Calculated properties

Calculations on MgHgMn2Te4 (R3m) with PBEsol (remark: not the ground state) yield a magnetic moment of 1.25 μB per atom.

Calculations on CsTiSe2 (C2/c) (biaxially strained by -2% in the (100) plane) with HSE06 yield a magnetic moment of 0.25 μB per atom.